Calculated properties

rutile tin dioxide, (101) slab, 13.3 Å film by rigid-ion Morse (force field) => surface energy σ 2.02 J/m^2
SrLaAsS [R3m], (11-20) surface, 8.6 Å film by N12-SX (remark: doubtful: it includes the strain energy of another functional's geometry) => surface energy σ 0.92 J/m^2
Ba2Pb [Pnma], (001) surface, 10.6 Å film by r²SCAN+rVV10 => surface energy σ 0.73 J/m^2
BaCuMg [P4/nmm, #129], (100) slab, 4.3 Å film by PBEsol => surface energy σ 0.63 J/m^2
Au8InSn2 [C2/m], (001) surface, 6.4 Å film by HSE06 (remark: doubtful: it includes the strain energy of another functional's geometry) => surface energy σ 0.58 J/m^2
MnSnTe₄Tl₂ [I-42m, #121], (100) slab, 8.4 Å film by HSE06 (remark: not the ground state) => surface energy σ 0.12 J/m^2
In₂La₄O [I4/mmm, #139], (100) slab, 9.8 Å film by r²SCAN+D3(BJ) => surface energy σ 1.02 J/m^2
AgCo₂Cu [R3m, #160], (11-20) slab, 7.8 Å film by EAM (force field) => surface energy σ 1.50 J/m^2